Calculated properties

With PBEsol on r²SCAN+rVV10 geometries, we obtain for a free-standing (-111) film of 5 cation layers cut from monoclinic (P21/c) HfO2 (with 2 × (O replaced by NH) on each face per 44 Å² cell) (remark: not checked against measurements; sensitive to the arrangement of H) an unsigned vacuum potential jump ΔV_vac between opposite faces of 0.00 eV.

With PBEsol on r²SCAN+rVV10 geometries, we obtain for a free-standing (-101) film of 8 cation layers cut from monoclinic (P21/c) ZrO2 (with 3 HF taken up on each face per 35 Å² cell) (remark: not checked against measurements; sensitive to the arrangement of H) an unsigned vacuum potential jump ΔV_vac between opposite faces of 0.00 eV.

Calculations on a free-standing Hf0.5Zr0.5O2 slab (parent phase: monoclinic P21/c, orientation: (100), cation layers: 6) (Hf and Zr on alternate atomic planes, top and bottom surfaces each with 1 O exchanged for 1 NH per 27 Å² cell) with HSE06 on r²SCAN+rVV10 geometries (remark: not checked against measurements; sensitive to the arrangement of H) yield an unsigned vacuum potential jump ΔV_vac between opposite faces of 0.01 eV and an ionisation energy change ΔIE from the bare film (bulk band-edge reference, two-face average) of -1.55 eV.